Crystal; Space group; Functional; Calculated band gap [eV]
RuFeV2As2; Pm; HSE06; 1.22
MgBiCsF6; Imma; HSE06; 5.56